DFT results

Formula	Symmetry	System	Theory	Remark	Result
RuIn2	P4/mmm	Cd substituting for In, 1 in 16	HSE06	-	density of states within about 0.4 eV of the Fermi level 0.349 states/eV per atom
orthorhombic La2RuN3	#71	S incorporated on the N sublattice (next to 2 Ru), 1 out of 15	HSE06	doubtful: the run may have ended in a false, metastable or unconverged electronic or spin state	density of states within about 0.4 eV of the Fermi level 0.250 states/eV per atom
Pt2CuAl2	P4/mbm	neutral Cu vacancy, 30-atom cell	vdW-DF-cx	-	density of states within about 0.4 eV of the Fermi level 0.249 states/eV per atom
cubic TiIrCoSi	#216	As incorporated on the Si sublattice, 1 out of 8	PBEsol	not the ground state; doubtful: the moment doesn't fit the electron count, so bands are partly filled on this k-mesh	density of states within about 0.4 eV of the Fermi level 0.698 states/eV per atom; spin polarisation near the Fermi level -37.99 %; net spin moment of the cell 15.48 μB; largest spin moment on one atom 1.428 μB
trigonal TiNbWN3	#156	neutral Nb antisite on the Ti site, 24-atom supercell	r²SCAN	-	density of states within about 0.4 eV of the Fermi level 0.173 states/eV per atom
tetragonal Ba2TiRuO6	#123	P incorporated on the O sublattice (next to 2 Ru), 1 out of 18	TM	-	density of states within about 0.4 eV of the Fermi level 0.277 states/eV per atom
tetragonal Fe4Pt2Pd2GaSi2Ge	#107	-	PBEsol	-	density of states within about 0.4 eV of the Fermi level 0.644 states/eV per atom; spin polarisation near the Fermi level -61.65 %; largest spin moment on one atom 1.998 μB; energy of mixing from Fe2PtPdSiGe and Fe2PtPdGaSi in the P4mm structure -0.549 meV/atom
cubic Ba2Ir3O9	#197	B incorporated on the O sublattice (site 2 of 2), 1 out of 18	HSE06	-	density of states within about 0.4 eV of the Fermi level 0.245 states/eV per atom
tetragonal ZrIr2In	#123	Ta incorporated on the Zr sublattice, 1 out of 8	BEEF-vdW	-	density of states within about 0.4 eV of the Fermi level 0.448 states/eV per atom
Sc5PSe4	I4/m	Br substituting for Se, 1 in 12	HISS	-	density of states within about 0.4 eV of the Fermi level 0.309 states/eV per atom
Nb3Te	Pm-3n	As substituting for Nb, 4.17% As	r²SCAN	-	density of states within about 0.4 eV of the Fermi level 0.521 states/eV per atom
monoclinic CaMg11Pd	#12	-	optB86b-vdW	-	density of states within about 0.4 eV of the Fermi level 0.490 states/eV per atom
tetragonal Rh3Pt5	#139	Zn incorporated on the Pt sublattice (next to 8 Pt and 4 Rh), 5% Zn doping	PBEsol	-	density of states within about 0.4 eV of the Fermi level 1.472 states/eV per atom
monoclinic Y2IrSi2	#12	Ni incorporated on the Si sublattice (next to 1 Ir, 1 Si and 7 Y), 1 out of 12	PBEsol	doubtful: the average over energy may be far from the value at the Fermi level itself, and can even change the other way	density of states within about 0.4 eV of the Fermi level 0.613 states/eV per atom
VSn3S8	R-3m	Te substituting for S (next to 3 Sn), 1 in 16	LDA	-	density of states within about 0.4 eV of the Fermi level 0.413 states/eV per atom; spin polarisation near the Fermi level 11.24 %; net spin moment of the cell 1.128 μB; largest spin moment on one atom 0.826 μB
ZrTiGeSi3	C2221	-	HSE06	-	density of states within about 0.4 eV of the Fermi level 0.300 states/eV per atom